First-principles data

polar o-phase (Pca21) Hf0.5Zr0.5O2 (001) layer between two grounded Si-terminated CoSi2 (001) contacts, 8 cation planes thick, ordered alloy, fluorite-type CoSi2 strained to fit the film, abrupt single-domain model, polarization counted from cubic fluorite, with 1/2 O added for each outermost cation at its top interface by TASK on r2SCAN+rVV10 geometries (remark: not checked against measurements; the electrode is strained by up to 5.1%; such voltages were far off in lab checks, mostly with the wrong sign) => built-in potential V_bi (n-type Schottky barrier at the top electrode minus that at the bottom, at D = 0) 0.30 V
short-circuited W(110)/Hf0.5Zr0.5O2(001)/W(110) capacitor with a polar Pca2_1 film, 8 cation planes thick, ordered alloy, bcc W strained to fit the film, abrupt single-domain model, polarization counted from cubic fluorite, with 1 O added for each outermost cation at its top interface by TASK on r2SCAN+rVV10 geometries (remark: not checked against measurements; such voltages were far off in lab checks, mostly with the wrong sign) => built-in potential V_bi (n-type Schottky barrier at the top electrode minus that at the bottom, at D = 0) 0.01 V
a shorted capacitor of polar (Pca21) Hf0.5Zr0.5O2 (001) between Ti-ended TiN(111) electrodes, 8 cation planes thick, ordered alloy, rock-salt TiN strained to fit the film, abrupt single-domain model, polarization counted from cubic fluorite, with 1 O removed for each outermost cation at its top interface by TASK on r2SCAN+rVV10 geometries (remark: not checked against measurements; a band edge is near the Fermi level in r2SCAN+rVV10, so carriers may spill into the film; electrons in the film probably pin an interface's barrier; such voltages were far off in lab checks, mostly with the wrong sign) => built-in potential V_bi (n-type Schottky barrier at the top electrode minus that at the bottom, at D = 0) -0.13 V